DFT results

We ran r²SCAN on CsIO3 (space group I4cm) and found that its magnetic moment per atom is 0.0 μ_B/atom.
When ZnIn4Se5 (space group P-3m1) is calculated with r²SCAN, the bulk modulus is 21 GPa.
We ran r2SCAN, from the optical spectrum on Ba4SrO4 (space group R-3m) and found that its Drude plasma frequency is 2.10 eV.
When Co2Si (space group Fm-3m) is calculated with r²SCAN (remark: the magnetic order is undecided), the maximum local moment m_max is 0.54 Bohr magnetons, the magnetization is 0.00 T, the magnitude of the spin polarization at the Fermi level is 0.00 % and the energy by which FM order is favored over the best competing order is -3 meV per magnetic atom.
We ran r²SCAN on TaNbO3F3 (space group R3m) and found that its bulk modulus is 145 GPa.
When KNbTe2 (space group P63/mmc) is calculated with r2SCAN+rVV10, the bulk modulus is 50 GPa.
When NiPd2GaAl2 (space group Pmc21) is calculated with a learned potential, on a structure that the potential relaxed and DFT didn't, the V_MLIP (MLIP-relaxed geometry, not DFT-relaxed) is 13.38 Å³ per atom, the energy of formation ΔE_f from a machine-learned interatomic potential at the geometry optimized with that potential rather than DFT is -0.740 eV per atom and the energy relative to competing phases from a machine-learning potential, on a geometry optimized with the potential but not with DFT is 62 meV/atom.
When the (100) surface of HfTaNi (space group P4/mbm) (no spin) is calculated with r²SCAN, the surface energy γ is 2.5 J m-2.
When Ga6W7(PO4)6Te14 (space group P3) is calculated with HSE06+D3, the mean atomic volume is 19 Å³ per atom.
When La7Mo7O30 (space group R-3) (temperature: 300) is calculated with r2SCAN+U (remark: without scattering by spins), the largest principal value of the r2SCAN+U BTE lattice thermal conductivity tensor at 300 K is 2.54 W/mK, the average κ_L at 300 K without isotope scattering (r2SCAN+U, phonon BTE) is 2.21 W/mK, the r2SCAN+U phonon thermal conductivity in the a direction at 300 K from Boltzmann transport theory is 2.04 W/mK, the lattice contribution to the thermal conductivity along b at 300 K (Peierls–Boltzmann equation, r2SCAN with a Hubbard U correction) is 2.04 W/mK and the c-axis lattice thermal conductivity at 300 K from the Boltzmann transport equation with r2SCAN+U is 2.54 W/mK.
When Pt3Hf3Re8Se12S16 (space group P-1) is calculated with HSE, the calculated band gap is 0.9 eV.
We ran r2SCAN+rVV10 on AgScP2Se6 (space group P-31c) and found that its crystallographic density D_x is 4.71 g/cc, its decomposition energy (negative if stable) is -55 meV/atom and its crystal binding energy relative to isolated atoms is 3.70 eV per atom.
When Ac2InN3 (space group Pnma) is calculated with r²SCAN, the bulk modulus is 108 GPa.
When SrCr2VO6 (space group Cmc21) is calculated with r2SCAN+U, the mean atomic volume is 13 Å³ per atom.
When BaTaO3 (space group Pm-3m) (spin-orbit: if heavy) is calculated with the Boltzmann equation for a metal (on r2SCAN's electron-phonon coupling, with PBEsol's spin-orbit correction), the phonon-limited electrical resistivity at 300 K (r2SCAN, including any spin-orbit correction) is 10.49 μΩ cm, the phonon-limited resistivity at 300 K along the most conductive direction (r2SCAN, with any spin-orbit correction) is 10.49 μΩ cm, the r2SCAN electrical resistivity anisotropy ratio (max/min, including any SOC correction) is 1.00, the electronic mean free path ℓ at T = 300 K from r²SCAN, with any spin–orbit coupling correction included is 15.4 nm, the electron transport relaxation time τ_tr at 300 K (Drude model, r2SCAN, incl. any SOC correction) is 20.7 fs and the r2SCAN resistivity of a square wire of width 8 nm at 300 K, including any spin-orbit correction is 22.0 μΩ cm.
When CaSn2O4 (space group Imma) is calculated with HSE, the calculated band gap is 2.2 eV.
When Al6O3(PO4)4 (space group C2) is calculated with r²SCAN, the crystallographic density D_x is 2.63 g/cc, the decomposition energy (negative if stable) is 40 meV/atom and the crystal binding energy relative to isolated atoms is 5.97 eV per atom.
When Mn5Ti4O18 (space group P-1) is calculated with r²SCAN, the mean atomic volume is 10 Å³ per atom.
We ran r²SCAN on epsilon-FeSi (space group P213) (remark: the magnetic order is undecided) and found that its maximum local moment m_max is 1.50 Bohr magnetons, its magnetization is 0.00 T, its magnitude of the spin polarization at the Fermi level is 0.00 % and its energy by which FM order is favored over the best competing order is -1.9 meV per magnetic atom. Experimentally, FeSi (phase not stated) has a saturation moment per atom of 0.1 μB (5 K, disordered alloy, per Fe atom, magnetisation measurements).
We ran r²SCAN on V6CoGa (space group Pm-3) and found that its bulk modulus is 204 GPa.
We ran r2SCAN+rVV10 on PbGe2Te3 (space group P3m1) (temperature: 300) and found that its largest principal value of the r2SCAN BTE lattice thermal conductivity tensor at 300 K is 1.25 W/mK, its average lattice thermal conductivity κ_L at 300 K without isotope scattering (Boltzmann transport equation, r2SCAN) is 1.09 W/mK, its four-phonon contribution to the total scattering rate of heat-carrying phonons at 300 K (BTE, r2SCAN) is 14.0 %, its κ-weighted median phonon MFP (r2SCAN, BTE, 300 K) is 6.4 nm, its r2SCAN-BTE κ_l ∥ a at 300 K is 1.25 W/mK and its phonon thermal conductivity along b at 300 K from r²SCAN Boltzmann transport calculations is 1.25 W/mK.
We ran Boltzmann equation in PET-OMat, on a structure that the potential relaxed and DFT didn't on Ge2VO6 (space group P42/mnm) (temperature: 300) and found that its wave-like tunneling fraction of κ_L at 300 K from the Boltzmann transport equation with a machine learning potential is 3.33 %, its fraction of the scattering of heat-carrying phonons arising from four-phonon (4ph) processes at 300 K in a Boltzmann transport calculation with a machine learning interatomic potential (MLIP) is 3.6 %, its mean free path above which phonons carry half of the heat at 300 K (Boltzmann transport, machine-learned potential) is 46.0 nm, its BTE-calculated a-axis lattice thermal conductivity κ_L at T = 300 K using a machine learning potential (MLP) is 19.98 W/mK, its b-axis lattice thermal conductivity at 300 K (machine-learned interatomic potential, phonon BTE) is 19.98 W/mK and its phonon thermal conductivity along the c axis at 300 K from the BTE with an ML potential is 24.35 W/mK.
When Sr2La (space group P4/nmm) is calculated with revTPSS, the formation energy from the elements is 0.1 eV per atom.
We ran r²SCAN on Ta2Zn3Al14Si (space group R-3m) and found that its mean atomic volume is 16 Å³ per atom.
When BiSb3Te6 (space group C2/m) is calculated with r2SCAN+rVV10, the largest principal value of the r2SCAN BTE lattice thermal conductivity tensor at 300 K is 1.56 W/mK.
We ran r²SCAN on TiCu4Si (space group Cmcm) and found that its magnetic moment per atom is 0.0 μ_B/atom.
When MgSiN2 (space group Pmc21) (bands: hse06, direction: fastest, kelvin: 600, field: 100, length: 50) is calculated with ensemble Monte Carlo (on r2SCAN's valleys corrected by HSE06), the μ_e along the field (Monte Carlo, 600 K) is 100 cm² V⁻¹ s⁻¹.
We ran r²SCAN on Be2SiO4 (space group R-3) (temperature: 300) and found that its κ_ph ∥ c (300 K, BTE, r2SCAN) is 81.01 W/mK and its r2SCAN-calculated κ_ph/CLTE at T = 300 K is 19.57 MW/m.
When HfTiMoC3 (space group R-3m) is calculated with GGA-PBEsol, the magnetic moment per atom is 0.0 μ_B/atom.
We ran Boltzmann equation in r2SCAN+rVV10, with S's mass set to 127.6 on 2H-WS2 (temperature: 300, mass of: S, mass: 127.6) and found that its share of κ_lat due to interband phonon tunnelling at 300 K (r2SCAN, Boltzmann equation, mass substitution on one element) is 0.07 %, its r2SCAN BTE 4ph share of heat-carrying phonon scattering at T = 300 K with mass substitution on one element is 2.6 %, its phonon mean free path at 50% cumulative lattice thermal conductivity at 300 K (BTE, r2SCAN, one element's mass changed) is 151.9 nm, its BTE-calculated LTC along the a axis at 300 K using r2SCAN with one element assigned a different mass is 62.62 W/mK, its κ_L along b at 300 K (r2SCAN, phonon BTE, modified mass for one element) is 62.62 W/mK and its κ_ph ∥ c (300 K, phonon BTE, DFT-r2SCAN, modified mass for one element) is 2.97 W/mK.
When HfTaMn3Co5Sb5 (space group Imm2) is calculated with r²SCAN (remark: the magnetic order is undecided), the maximum local moment m_max is 3.88 Bohr magnetons, the magnetization is 0.45 T, the magnitude of the spin polarization at the Fermi level is 99 % and the energy by which FM order is favored over the best competing order is 3.9 meV per magnetic atom.
We ran r²SCAN on Ni3Be5 (space group Im-3m) and found that its bulk modulus is 179 GPa.